Simulation summary

r2SCAN ΔSCF on r2SCAN+rVV10 geometries predicts that an N atom (in C9H17HfN2; bonded to 2 C and Hf, and to Hf of the surface; one of 2 alike) of the adsorbed product of the step O-H* + HfCp(NMe2)3 → O-Hf(C5H5)(NMe2)2* + HNMe2 on (-111)-oriented monoclinic HfO₂ after surface hydroxylation (2.3 × 10¹⁴ terminal and 2.3 × 10¹⁴ bridging OH groups/cm²) (coverage 0.76 per nm²) (remark: not checked against measurements; the product may have lower forms) has a N 1s binding-energy shift relative to gas-phase HfCp(NMe2)3 (N bonded to 2 C and Hf), averaged over 3 atoms of this kind of 0.19 eV, a ΔEIS(N 1s) relative to N bonded to 2 C and Hf in gaseous HfCp(NMe2)3, averaged over 3 such atoms of 1.26 eV and a core-hole screening contribution to the nitrogen 1s shift relative to N bonded to 2 C and Hf in gaseous HfCp(NMe2)3, mean of 3 such atoms of -1.07 eV.

HSE06 ΔSCF gives a Ga atom (bonded to 5 O at 1.85 to 2.03 Å; 3.6 Å from the defect's centre; 2.3 Å into the amorphous InGaZnO4 from the interface) at Sn on Ga's site with added H (charge +2; 1.1 Å into the amorphous InGaZnO4 from the interface) in a stack of a-Al₂O₃ on a-InGaZnO₄ (remark: atoms' shifts narrowly missed their lab check; one small model of the interface; includes a wider rearrangement of the stack) a Ga 2p chemical shift from the average binding energy in the bulk-like region of the amorphous InGaZnO₄ in the absence of the defect of 0.29 eV.

LC-ωPBE-D3(BJ)/SMD//B3LYP-D4 predicts that the formation of CH₃COOH and Si(OH)₃(OSiH₂SiH₃) from CH₃C(O)OOH and Si(OH)₃(SiH₂SiH₃) in aqueous solution (undissociated molecules at 1 mol/L in pure water, no explicit solvent) (remark: checked against only a few measurements) has a reaction free energy at 25 °C of -527.5 kJ/mol.

HSE06 ΔSCF on r2SCAN geometries gives a Zn atom (neighbours O at 1.91, 1.96, 2.02 and 2.05 Å; nearest metal Ga at 2.72 Å) in amorphous Ga-Zn oxide (Ga:Zn = 5:1) (defect-free, quenched sample 6) (remark: not checked against measurements; a learned potential made the glass) a Zn 2p binding energy relative to the average for zinc in the defect-free film of 0.04 eV.

r²SCAN gives a Ga atom (bonded to 6 O at 1.92 to 2.16 Å) in non-crystalline Ga₂O₃ (defect-free, quenched sample 5) (remark: such values missed their lab check; a learned potential made the glass) a C_Q (e²qQ/h) of ⁷¹Ga of 13.8 MHz and an EFG asymmetry parameter η of 0.34.

r2SCAN+rVV10 predicts that the reaction Si-CH3 + HBr → Si-Br + CH4 of one molecule with one Si-CH3 bond in amorphous carbon-doped silicon oxide (SiCOH) with a methyl/Si molar ratio of unity (represented by Si₂₂C₂₂O₃₃H₆₆) (at one 1.85 Å bond picked for a low product, with the attacked Si bonded to 2 O and 2 C, and the leaving C to 3 H and 1 Si at angles of 111°, 111° and 112° to the bond, with the molecule beside it, before it reacts) (remark: the glass is a bond-switching model) has a Si–C distance for the scissile bond (attacked to departing atom) of 1.85 angstrom, a Si···Br separation of the attacked centre and the guest molecule's Br of 4.23 angstrom, a distance between the Br of the molecule and the transferred H of 1.43 angstrom and a separation between the departing carbon and the hydrogen being transferred of 4.17 angstrom.

DD-r2SCAN predicts that an interstitial nitrogen atom (Nᵢ) in ordered Hf₀.₅Zr₀.₅O₂ in #7 (net spin 0 μB at charge +3 and 1 μB at charge +2, in a metastable form at charge +3) (remark: the host also self-traps holes; such barriers missed their lab check, and real ones can be far lower) has a classical hole trapping barrier from configuration-coordinate potential energy curves, defect charge +2 before capture of 0.00 eV and a Marcus barrier for hole capture in charge state +2 of 0.00 eV.

transition-state theory on r2SCAN+rVV10 predicts that a single platinum adatom at the B-type step edge, with its triangular microfacet, on zinc (0001) (remark: this method missed its lab check on barriers; the prefactor is assumed, and may be tenfold off; only a scale, as the barrier is under 3 kT) has a terrace diffusion hop rate per path at 25 °C of 3.1e+12 s⁻¹, a terrace diffusion hop rate per path at 100 °C of 4.4e+12 s⁻¹, a terrace diffusion hop rate per path at 250 °C of 7.3e+12 s⁻¹ and a terrace diffusion hop rate per path at 400 °C of 1e+13 s⁻¹.

r2SCAN on r2SCAN+rVV10 geometries predicts that a Si atom (in H7NSi3; bonded to 3 H and N) of reacted trisilylamine (split into H7NSi3 (on N) and 2 × H (on Al)) on clean AlN(10-10) (coverage 1.08 per nm²) (remark: other products may be lower) has a ground-state Bader charge of Si of 2.73 e, a Bader atomic charge q(Si) in the core-hole final state, hole charge counted of 2.09 e and a number of electrons gained by the adsorbate on core-hole formation from Bader analysis, which overestimates the charge transfer of 0.19.

PBEsol ΔSCF on r2SCAN+rVV10 geometries predicts that a surface O atom (bonded to Zr, and to Hf of the adsorbate; accepting an H bond from O; 0.4 Å above the adsorbate-free surface's top heavy atom) beside the adsorbed product of the step O-Hf(NEtMe)3* + H2O → O-Hf(NEtMe)2(OH)* + HNEtMe (earlier: Hf(NEtMe)4 binds at O-H and loses NEtMe as HNEtMe) on monoclinic ZrO₂(-111) hydroxylated to 4.5 bridged OH groups/nm² (coverage 0.75 per nm²) (remark: its lab check passed, but had no case like this; the product may have lower forms) has an O 1s core ionization energy (relative to the vacuum level of the surface with no adsorbate, calibrated using one experimental peak) of 534.70 eV and an EB(O 1s) − EB(substrate O 1s) of -0.13 eV.

RPBE on r2SCAN geometries gives Ti in solid solution in cubic AlSc in #221 (rich limits set by the pure elements or spontaneous vacancies, ignoring other compounds) (remark: the same calculation in r2SCAN missed its lab check; this route is in doubt) an equilibrium activation energy for diffusion by the Sc vacancy mechanism, relative to its most stable site (Sc-rich limit) of 3.46 eV, a Q (V_Al mechanism, equilibrium, Sc-rich, from the most stable site) of 3.02 eV, a Q (V_Sc mechanism, equilibrium, Al-rich, from the most stable site) of 1.58 eV and an equilibrium activation energy for diffusion by the Al vacancy mechanism, relative to its most stable site (Al-rich limit) of 4.59 eV.

r²SCAN gives a vacancy–oxygen defect pair (VMo–OS) in molybdenite (molybdenum(IV) sulfide) in #194 (2H polytype, at the measured lattice, charge -2, C1 symmetry, atom: the defect's O, with 2 Mo as neighbours) (remark: the structure may be metastable in r2SCAN) an on-site force constant along the stiffest axis (all other atoms fixed) of 19.6 eV/Å², an intermediate principal value of the onsite force-constant tensor Φii (all other atoms clamped) of 11.7 eV/Å² and an on-site force constant along the softest direction (all other atoms fixed) of 5.88 eV/Å².

ωB97M-V//r2SCAN+rVV10 with a CCSD(T) cluster correction predicts that the reaction H(g) + H* → H2(g) (abstraction by a radical) at a surface Si atom at a step's edge on H-covered 4H-SiC(000-1) with bilayer steps (2.62 nm² cell) (remark: r2SCAN+rVV10 missed its lab check on barriers; no saddle was found) has an Ea,overall incl. desorption (largest energy increase from any state to a later one) of 0.08 eV.

GGA-PBEsol gives the band of the O-H stretch of weakly hydrogen-bonded OH bonded to Si (the higher in wavenumber of 2 such; one mode per cell) at the reacting site before the step O-HfI3* + H2S → O-HfI2(SH)* + HI (earlier: HfI4 binds at O-H and loses I as HI) on low-cristobalite SiO₂(101) (single-silanol coverage: 4.9 nm⁻²) (1.6 nm² cell) (remark: not checked against measurements; rough, from few k-points) an infrared band strength per cell, summed over the two in-plane axes of 450 km/mol.

HSE06 ΔSCF on r2SCAN+rVV10 geometries gives a Cl atom (in Cl2HSi; bonded to Si, and to Cu of the surface) of reacted SiHCl3 (split into Cl2HSi (on Cu and O) and Cl (on Cu)) on clean Cu₂O(111) (coverage 0.81 per nm²) (remark: not checked against measurements; another termination may be more stable; the surface is metastable, as it has a lower form; includes a rearrangement of the slab; other products may be lower) a Cl 2p3/2 XPS chemical shift referenced to the Cl atom bonded to Si in the free SiHCl₃ molecule of -0.84 eV.

r²SCAN gives an In atom (bonded to 5 O; to 6 O without the defect; 3.42 Å from the defect) at an O vacancy (charge +2; the missing O was bonded to 3 In; nearest metals In at 2.1 Å, In at 2.5 Å, In at 2.8 Å, Zn at 3.0 Å and Zn at 3.3 Å) in a-InZnO (In:Zn = 2:1) (remark: not checked against measurements; a learned potential made the glass; includes a lasting rearrangement of the glass; without the cell's charged background, about 0.2 eV higher per unit of positive charge; with the core hole its sign may differ) an initial-state ΔBE(In 1s) vs. the In mean in the defect-free film of 0.27 eV and an initial-state indium 1s core-electron binding energy minus that of the same atom without the defect of 0.07 eV.

GGA-PBEsol gives zinc-blende Al₀.₆₇Sc₀.₃₃N co-doped with 8.33% Si on the cation sublattice and 8.33% C on the anion sublattice (stress-free, one quasi-random Al28Sc16Si4C4N44 cell) (remark: not checked against measurements) a ΔE relative to wurtzite of 99.3 meV per formula unit.

G0W0@ωB97X-D3(BJ)//ωB97X-D3(BJ) predicts that gaseous MgCp2(NH3) (name: amminebis(cyclopentadienyl)magnesium) (remark: not checked against measurements) has a binding energy of occupied level 14, counted from the highest, with levels of like energy grouped of 17.7 eV, a binding energy of occupied level 15, counted from the highest, with levels of like energy grouped of 18.0 eV, a binding energy of occupied level 16, counted from the highest, with levels of like energy grouped of 21.8 eV, a binding energy of occupied level 17, counted from the highest, with levels of like energy grouped of 26.2 eV and a binding energy of occupied level 18, counted from the highest, with levels of like energy grouped of 29.0 eV.

HSE predicts that cobalt incorporated on the aluminum sublattice (CoAl) in α-aluminium oxide (net spin 3 μB at charge -1 and 2 μB at charge -2) has a (-/2-) level relative to the valence band maximum of 6.75 eV and a (-/2-) level's depth below the conduction band minimum of 1.36 eV.

r²SCAN predicts that an In atom (bonded to 5 O; 3.27 Å from the defect) at an O vacancy holding two H (charge +2; as one H on metal and a hydroxyl; the missing O was bonded to 2 In and 1 Ga; nearest metals Ga at 1.8 Å, In at 2.1 Å, In at 2.5 Å, Ga at 2.9 Å and Zn at 3.1 Å) in amorphous In-Ga-Zn-O (In:Ga:Zn = 2:3:1) (remark: not checked against measurements; a learned potential made the glass; without the cell's charged background, about 0.2 eV higher per unit of positive charge; with the core hole its sign may differ) has an initial-state ΔBE(In 1s) vs. the In mean in the defect-free film of 0.25 eV and an initial-state indium 1s core-electron binding energy minus that of the same atom without the defect of 0.19 eV.

DD-RSH-CAM gives Ir on Al's site in GaAl3P4 in P-43m (an ordered alloy) a shortest Ir–P bond length, q = -1 of 2.33 angstrom, an off-center displacement of Ir (charge state -1) of 0.00 angstrom, a shortest Ir–P bond length, q = -2 of 2.31 angstrom and an off-center displacement of Ir (charge state -2) of 0.16 angstrom.

ωB97M-V//ωB97X-D3(BJ) predicts that the gas-phase dissociation BCl2(hfac)⁻ → BCl2 + hfac⁻ (hfac: hexafluoroacetylacetonato) (remark: not checked against measurements) has a D(0 K) of 4.59 eV.

TASK on r2SCAN geometries predicts that crystalline ZnTe (F-43m) containing 6.25 Li_Zn impurities per hundred Zn sites (1.1×10²¹ cm⁻³) (periodic array of neutral dopants, at the undoped r2SCAN+rVV10 lattice, no spin-orbit coupling) (remark: not checked against measurements) has an EV − EF (undoped host with the same number of holes in jellium) of 0.257 eV.

r2SCAN+rVV10 predicts that the reaction HCl(g) → Cl(surface) + 1/2 H2(g) on initially bare Pd(100), after adsorbing 19.8 Cl per nm² (1.21 nm² cell) (remark: this method missed its lab check; a rebuilt layer, which a real surface needn't reach; its electronic state is in doubt; r2SCAN+rVV10's magnetism here may be an artefact) has an integral reaction energy at this coverage, averaged from zero coverage of -0.34 eV.

r²SCAN gives copper incorporated on the yttrium sublattice (CuY) in cubic yttrium(III) oxide (on the Y site with 6 O neighbours at a mean 2.28 Å, net spin 2 μB at charge 0 and 1 μB at charge -1, in a metastable form at charge 0) (remark: such energies were too low in their lab check) a photon energy of vertical emission on electron capture at charge 0, if radiative of 2.36 eV and a vertical optical ionization energy, electron to the conduction band, initial charge state -1 of 4.54 eV.

r2SCAN+rVV10 gives WCl₅ adsorbed on the clean Ti(0001) surface (coverage 0.84 per nm², intact) (remark: the slab's magnetism is unchecked; the slab's magnetism is probably much exaggerated; at best metastable, as a reacted form is lower in r2SCAN+rVV10) a deformation energy of the surface of 0.51 eV, an adsorbate distortion energy of 3.34 eV, an interaction term of the adsorption energy, with adsorbate and surface in their deformed geometries of -11.87 eV, a nonlocal correlation contribution to the adsorption energy (dispersion) of -0.77 eV, a change in zero-point energy upon adsorption of 0.02 eV and a maximum harmonic frequency of the adsorbate of 315 1/cm.

r²SCAN predicts that a C dangling-bond centre (C adatom, hollow site, three Si neighbours) near the SiO₂ interface of polar-face 4H-SiC, model 3 (0.5 Å into the amorphous SiO2 from interface 1, the Si face, (0001), of 4H-SiC against SiO2, total charge 0, reaction: C• + H2 → C-H + H) (remark: one path at one site in one model; the reactants have a lower arrangement; the products have a lower arrangement; only H's modes are counted; the same calculation in HSE06 missed its lab check) has a change in forward barrier height due to zero-point energy, for hydrogen of -0.121 eV, a forward-barrier shift from zero-point motion with deuterium of -0.086 eV, a ΔE_ZPE,rev (H) of -0.070 eV, a change in reverse barrier height due to zero-point energy, D case of -0.050 eV, a zero-point vibrational energy (ZPVE) correction to the energy of reaction, with H of -0.051 eV and a ZPE(final state) − ZPE(initial state), D isotope of -0.036 eV.

r²SCAN gives an In atom (with a share of the trapped electrons; neighbours O at 2.20, 2.27, 2.28, 2.29 and 2.41 Å; nearest metal Ga at 2.86 Å; 1.78 Å from the defect) at an O vacancy with one H 2.3 Å away (charge -1; as H on metal; the missing O was bonded to 2 In and 1 Ga; the metals nearest to the vacant site are Ga at 1.4 Å, In at 1.8 Å, In at 2.2 Å, Ga at 3.3 Å and Zn at 3.5 Å) in InGaZnO₄ quenched into the amorphous state at 3 K ps⁻¹ (remark: such values missed their lab check, which had only other elements; a learned potential made the glass; metals trap two of the electrons, and in HSE06 such forms are almost never as stable as charge +1) a quadrupole coupling constant C_Q of ¹¹⁵In of -212 MHz and an EFG asymmetry parameter η of 0.85.

optB86b-vdW on r2SCAN geometries predicts that Au migration by the vacancy mechanism in TaN in P-62m (on Ta's site, paired with a vacancy of Ta, rich limits set by the pure elements or spontaneous vacancies, ignoring other compounds) (remark: the same calculation in r2SCAN missed its lab check; may not be converged with the cell's size; diffusion in real samples may be far faster) has an activation energy of diffusion with equilibrium vacancies, Ta-rich of 6.52 eV and an activation energy of diffusion with equilibrium vacancies, N-rich of 3.84 eV.

r2SCAN+rVV10 predicts that the reaction GeH3SiH3(g) + H* → SiH3* + GeH4(g) (exchange with a surface group; the molecule's Si atom gives one of its own H atoms to the leaving group, and takes the surface's) at a surface Ge atom next to Si on H-terminated Si(001)-(2×1) (2.36 nm² cell) has a d_Si–Ge (newly formed bond, final state) of 2.37 angstrom and a d_Si–H (newly formed bond, final state) of 1.48 angstrom.

r2SCAN with HSE06 band edges gives cobalt incorporated on the gallium sublattice (CoGa) in cubic ordered Ga₀.₈₇₅Al₀.₁₂₅As in #216 (an ordered alloy, on the 4a site with 4 As neighbours at a mean 2.46 Å) (remark: spin-orbit coupling matters here, and is left out; less sure for a partly filled d or f shell; this method missed its lab check) a (0/-) level relative to the valence band maximum of 0.22 eV and a (0/-) level's depth below the conduction band minimum of 1.26 eV.

ωB97M-V//ωB97X-D3(BJ) gives gaseous PMe(NEtMe) (name: (ethylmethylamido)(methyl)phosphorus) (remark: not checked against measurements) an EA_ad of 0.51 eV.